Computed values

Mn-Co-Ni compound Mn₅Co₄Ni in P4/mmm, No. 123 / revTPSS (remark: doubtful: it includes the strain energy of another functional's geometry) / formation energy: -0.07 eV/atom
palladium platinum silicide Pd₃Pt₃Si₂ in Pmmm, No. 47 / rSCAN (remark: doubtful: it includes the strain energy of another functional's geometry) / formation energy: -0.37 eV/atom
Li-Bi compound Li₂Bi in Fd3̄m, No. 227 / TPSS (remark: doubtful: it includes the strain energy of another functional's geometry) / formation energy: -0.22 eV/atom
MgCoO2 in Cm / DFT (PBE) / formation energy: -1.67 eV/atom
La2NiSiO6 in P4/mmm / r2SCAN meta-GGA (remark: not the ground state; doubtful: it includes the strain energy of another functional's geometry) / formation energy: -2.98 eV/atom
anti-K2NiF4-type Sr₄Sb₂O / PBE+D3 (remark: doubtful: it includes the strain energy of another functional's geometry) / formation energy: -1.63 eV/atom
iridium nickel silicide IrNiSi₂ in Pmc2₁, No. 26 / r2SCAN meta-GGA (remark: doubtful: it includes the strain energy of another functional's geometry) / formation energy: -0.61 eV/atom
cadmium beryllium germanide CdBe₂Ge₂ in P4/nmm, No. 129 / WC (remark: doubtful: it includes the strain energy of another functional's geometry) / formation energy: 0.25 eV/atom
Hf3ZrCP3 in Amm2 / DFT (PBEsol) (remark: doubtful: it includes the strain energy of another functional's geometry) / formation energy: -1.20 eV/atom
NbW in Pm-3m / DFT (PBEsol) / formation energy: -0.05 eV/atom
zinc-blende HgS / PET-OMat-S (machine-learned potential) / formation energy: -0.12 eV/atom [measured: formation enthalpy -53.6 kJ/mol (metacinnabar, 298 K)]
ZrTiN in Pmn21 / DFT (PBE) (remark: doubtful: it includes the strain energy of another functional's geometry) / formation energy: -1.24 eV/atom
potassium scandium zirconium oxide KScZr₂O₆ in Amm2, No. 38 / r2SCAN meta-GGA (remark: doubtful: it includes the strain energy of another functional's geometry) / formation energy: -3.30 eV/atom
GaAl2B3N6 in P3m1 / LAK / formation energy: -0.89 eV/atom
lanthanum palladium silicide LaPd₂Si₃ in P6/mmm, No. 191 / DFT (PBE) / formation energy: -0.62 eV/atom
barium lutetium manganese oxide Ba₂LuMn₄O₈ in Cmmm, No. 65 / PBE+U / formation energy: -2.54 eV/atom